Calculated properties

When one triplet O2 molecule in OSG (SiCOH) with a Si-CH2-Si to Si-O-Si ratio of 1:3 (Si32C16O48H32 cell) (guest in the most stable position of one cell, its centre 2.62 Å from the nearest atom of the empty glass, nearest guest–host pair O–H at 2.57 Å) is calculated with PBE0-D3(BJ) on r2SCAN+rVV10 geometries (remark: not checked against measurements; the glass is a bond-switching model; the search can miss sites where the gas takes an electron or reacts), the solution energy (relative to the free gas, negative if bound) is -0.22 eV.
When the point defect Si_N in cubic HfN (space group Fm-3m) (element-rich limits at μi = μi(pure element) or where a vacancy formation energy reaches zero, other compounds neglected) is calculated with DFT-r2SCAN (remark: not checked against measurements), the solution energy of Si under Hf-rich conditions, relative to bulk Si is 2.60 eV and the solution energy of Si under N-rich conditions, relative to bulk Si is 3.48 eV.